r²SCAN run on antiperovskite Mn3SnN (Pm-3m), (110) surface, ending in 2 Mn over MnSnN finished: work function φ = 3.94 eV
r2SCAN with HSE06 band edges run on trirutile-type Li2GeF6, F_i defect, Δμ at the growth limit of lowest defect ΔH_f finished: E_form (E_F at midgap) = 1.71 eV
HSE06 run on YZr4O9 (P1), (203) surface, ending in ZrO over O, from the bulk band edges finished: E_vac − E_CBM = 1.86 eV
r²SCAN run on phenakite-type Li2BeF4(21-31), terminated by Li over Li and 3 F finished: change in distance of the outermost Li atoms from the slab midplane on relaxation = -0.76 Å
HSE06 run on PX-phase PbTiO3, Ti_Pb defect (remark: further charges may be stable) finished: (+2/+1) CTL above the VBM = 2.75 eV, (+2/+1) CTL below the CBM = 0.77 eV
r2SCAN+rVV10 run on CuSeO4·5H2O (P-1), (011) surface, ending in O (out of OH2) over 2 H (out of OH2) and H, from the bulk band edges finished: ionisation energy = 6.55 eV
HSE06 run on alpha-SnO (P4/nmm), F on O's site next to N on O's site finished: association energy (Fermi energy at the valence band edge, positive if bound) = 0.28 eV, association energy (Fermi energy at mid-gap, positive if bound) = 0.28 eV, association energy (Fermi energy at the conduction band edge, positive if bound) = 0.28 eV, association energy (neutral pair from neutral constituents, positive if bound) = 0.89 eV
r²SCAN run on tetragonal BaNi2As2 (I4/mmm), (101) surface, ending in half a plane of Ba over Ni finished: surface energy σ = 0.78 J m-2